First-principles data

Ge adatom on Ta(100)
functional: r2SCAN+rVV10
nearest Ta neighbor distance at the minimum-energy binding site: 2.66 Å
adatom height at the lowest-energy site, relative to the outermost atom of the clean surface: 1.35 Å
net Bader charge at the lowest-energy adsorption site: -1.14 e
size of the adatom's Hirshfeld spin moment at its lowest-energy binding site: 0.00 Bohr magnetons

monoclinic ZrO2 (P2_1/c, monoclinic), substitutional vanadium on the zirconium site, charge +2, spin 1/2, about C1 symmetry, nucleus: O with 1 V at 1.71 Å and 2 Zr at 2.28 to 2.45 Å, 2.6 Å from the atom with the most spin
functional: r2SCAN on HSE06 geometries
remark: a lower, rearranged state exists; in a test radical the isotropic part was over 25% off the all-electron value
¹⁷O Fermi contact term: -4.85 MHz
anisotropic ¹⁷O hyperfine coupling constant b (A∥ = a + 2b): -4.29 MHz

gas-phase protolysis Ru(Me-amd)2(CO)2 + CH3CH(CH3)OH → Ru(CH3CH(CH3)O)(Me-amd)(CO)2 + HMe-amd, HMe-amd: N,N'-dimethylacetamidine, Me-amd: N,N'-dimethylacetamidinate
functional: ωB97X-D3(BJ)
length of the reacting Ru–N bond in the first reactant: 2.09 Å
MBO of the reacting Ru–N bond in reactant 1: 1.02
first reactant's Hirshfeld charge on ruthenium: 0.42 e
bond distance d(H–O) (reactant 2, reacting bond): 0.96 Å
MBO of the reacting H–O bond in reactant 2: 0.98

Ti2CN (I41/amd), Cl trapped at a vacancy of N
functional: DFT-r2SCAN
remark: not checked against measurements; the lowest interstitial has a host atom off its site, which may take a high barrier to reach; in the undisturbed crystal it would dissolve less, bind to vacancies much more strongly and perhaps move faster; the small cell strains the interstitial, raising its energy
common logarithm of the vacancy content per matrix atom that puts half of the Cl in Cl–vacancy complexes at 100 °C: -83.1
common logarithm of the vacancy content per matrix atom that puts half of the Cl in Cl–vacancy complexes at 400 °C: -45.8
common logarithm of the vacancy content per matrix atom that puts half of the Cl in Cl–vacancy complexes at 800 °C: -28.5

CuAu-I ordered InGaAs2 (P-4m2, tetragonal), indium monovacancy complexed with an interstitial hydrogen atom, In and Ga in alternate (001) planes (the real alloy is mostly random), charge -1, Cs symmetry, local vibrational mode: the 2nd highest of 3, a bend or wag of H across its bond to As
functional: HSE06 at r2SCAN's lattice
ω_harm (64-site cell, 1 k-point): 613 cm-1

TiSi (Pnma), dissolved Mo, rich limits set by the pure elements or spontaneous vacancies, ignoring other compounds
functional: optB86b-vdW on r2SCAN geometries
remark: the same calculation in r2SCAN missed its lab check
equilibrium E_a for Ti-vacancy-assisted diffusion from the ground-state site, Ti-rich: 6.75 eV
Si-rich equilibrium activation enthalpy of diffusion via V_Ti, with its most stable site as the zero of energy: 5.20 eV

Ni (Fm-3m), I migration by the interstitial mechanism, ferromagnetic, at rest I takes a site of Ni and pushes that atom out, under 1 bar of I2, as if the solution stayed dilute and no compound formed
functional: r2SCAN + harmonic transition-state theory on rescaled RPBE geometries and vibrations
remark: not checked against measurements; the lowest interstitial has a host atom off its site, which may take a high barrier to reach; in the undisturbed crystal it would dissolve less, bind to vacancies more strongly and perhaps move faster; the small cell strains the interstitial, raising its energy; the small cell strains the saddle, raising its energy; this functional tends to overestimate metals' moments
log₁₀[Φ/(atoms m⁻¹ s⁻¹)] at 100 °C: -99.6
log₁₀[Φ/(atoms m⁻¹ s⁻¹)] at 400 °C: -47.3
log₁₀[Φ/(atoms m⁻¹ s⁻¹)] at 800 °C: -22.9

α-cristobalite SiO2(101) with 4.9 single silanols per nm², band of the bend of OH bonded to Si (mixed with the Si-O stretch of OH bonded to Si; the lower in wavenumber of 2 such; one mode per cell) at the reacting site before the step Hf-O-H* + AlMe3 → Hf-O-AlMe2* + CH4 (earlier: HfCl4 binds at O-H and loses Cl as HCl, then H2O replaces the grafted group's Cl with OH, releasing HCl (three times)), 1.6 nm² cell
functional: DFT-PBEsol
remark: not checked against measurements
IR intensity per cell with the field normal to the surface: 5.3 km/mol